r2SCAN gives rock-salt BaS (Fm-3m) a net magnetic moment of 0.0 μB per atom.
r2SCAN predicts that tetragonal BaPt2Al4Sn (P4mm, No. 99) has a density of 7.47 g/cm³, an energy above competing phases of 115 meV/atom, a cohesive energy of 4.70 eV/atom and a states at Fermi level of 0.39 per eV per atom.
optB86b-vdW predicts that P2S2I4 (C2/m) has a density of 3.88 g/cm³ and an energy above competing phases of 42 meV/atom.
LDA gives ZrCl (P-3m1) a density of 5.04 g/cm³ and a states at Fermi level of 0.68 per eV per atom.